DFT results

- amorphous SiO₂ surface with an OH density of 4.1 nm⁻², reaction [C2H3O2]* + WF6 → F* + [C2H3O2]WF5 at a full inhibitor layer of acetic acid (bound by AcOH + OH* → C2H3O2* + H2O; 3.4 per nm²), 1.45 nm² periodic slab, gas held at 10 Pa: transition-state theory on optB88-vdW//r2SCAN+rVV10 (remark: not checked against measurements; an unconfirmed saddle; one patch of a glass that a learned potential made; the slab has a lower form; with estimated vibrations) log10 of the net turnover frequency in s⁻¹ at 250 °C, neglecting competing reactions -10.2, log10 of the net turnover frequency in s⁻¹ at 400 °C, neglecting competing reactions -8.1, log10 of the net turnover frequency in s⁻¹ at 550 °C, neglecting competing reactions -6.8
- a-Si₃N₄ with 4.3 NH₂/nm² and 4.3 NH/nm², reaction Ru(C6H6)(chd) → Ru(C6H6)* + chd (Ru(C6H6)(chd) = (benzene)(1,3-cyclohexadiene)ruthenium) at a full inhibitor layer of acetylacetone (enol) (bound by Hacac + NH2* → C5H7O2* + NH3; 3.4 per nm²), 1.16 nm² periodic slab, gas held at 10 Pa: transition-state theory on r2SCAN+rVV10 (remark: not checked against measurements; a structure isn't fully relaxed; from a constrained structure, not a true saddle; its edge-sharing tetrahedra may be unusually reactive; one patch of a glass that a learned potential made; other bonds change too; the final products' energy is unknown; the slab has a lower form; with estimated vibrations) log10 of the net turnover frequency in s⁻¹ at 150 °C, neglecting competing reactions -80.0, log10 of the net turnover frequency in s⁻¹ at 250 °C, neglecting competing reactions -64.9, log10 of the net turnover frequency in s⁻¹ at 350 °C, neglecting competing reactions -54.6